Simulation summary

r²SCAN predicts that InPS4 (space group I-4) has a static ε_r of 8.5. r²SCAN predicts that GeMgMn (space group No. 129) has a highest phonon frequency ω_max of 287 1/cm, a centroid of the phonon DOS of 180 1/cm, a θ_D (from mean phonon frequency) of 344 K, a width of the widest forbidden frequency range between phonon bands of 0 1/cm, a ZPE of 33.4 meV per atom and a specific heat at constant volume at 298 K of 0.461 kJ/(kg K). r²SCAN with spin–orbit coupling gives Au2F8Sn (space group No. 2) (remark: The undoped crystal's own electrons and holes change the coefficient by 10 μV/K or more up to 10¹⁸ per cm³ at 900 K, and the second set's often at heavier doping and lower temperature too. Those values hang on the gap, and on giving electrons and holes the same relaxation time. r2SCAN usually makes a gap too narrow. HSE06 gives these bands a gap of 3.03 eV; The holes are so heavy that they may hop rather than move in bands, which the calculation assumes) a σ/τ at zero doping and T = 900 K of 0.00018 ×10¹⁸ per Ω m s. HSE06 gives Zn2Ge3O8 (space group C2/m) an ε_∞ of 3.56, a refractive index n of 1.89, a birefringence Δn of 0.103, a normal-incidence reflectivity from ε_∞ of 0.094 and an optical polarizability of 14.8 Å³ per formula unit.